Computed values

Within LAK, CPV3 in Cmcm, orthorhombic (r2SCAN-relaxed structure, a < c < b) is found to have an average Fermi velocity of 3.23 ×10⁵ m/s.